Task: estimate the vdW-DF-cx result for SrCaAlNbO₆ (space group F4̄3m) (remark: doubtful: the cell and its end members may not have kept one structure).
Answer: mixing energy relative to Sr₂AlNbO₆ and Ca₂AlNbO₆ in the Fm3̄m structure 3.102 meV per atom